DFT results

formula  symmetry  theory  remark  E_f [eV per atom]
Ga2Al2BAs5  R3m, No. 160  PET-OMat-S (machine-learned potential)  -  -0.20
C15b Laves phase CaMgNi4  -  DFT (LDA)  doubtful: it includes the strain energy of another functional's geometry  -0.21
ScPd2Ag  P4/mmm, No. 123  DFT-r2SCAN  -  -0.70
Fe3PdB2  Fmm2, No. 42  DFT-r2SCAN  -  -0.11
Ba2PbS3  P-3m1, No. 164  DFT (LDA)  doubtful: it includes the strain energy of another functional's geometry  -1.65
CB4Cl6O  R3m  SevenNet-0+D3(BJ) (machine-learned potential)  -  -0.81
Sc3Bi2Se  Immm, No. 71  OFR2  -  -1.07
Ba2Sr2Zn4Si3Ge  I4mm, No. 107  DFT-r2SCAN  -  -0.44
Hf3ZrIr4As4  P-43m, No. 215  DFT-HSE06  -  -1.11
LaIrGe3  I4mm, No. 107  N12  -  -0.82
Sn3CSi6  Cm, No. 8  PET-OMAD-S (machine-learned potential)  -  0.23
Zn2GeSiSb3As  P1, No. 1  DFT-PBEsol  -  0.00
Ag3TaSe4  P-43m, No. 215  SCAN  doubtful: it includes the strain energy of another functional's geometry  -0.44
Hg2Zn3S4Se  R3m, No. 160  DFT-HSE06  doubtful: it includes the strain energy of another functional's geometry  -0.61
ZrAlSe  P4/nmm, No. 129  SevenNet-0 (machine-learned potential)  -  -0.88
YRu2P2  I4/mmm, No. 139  optB88-vdW  -  -1.00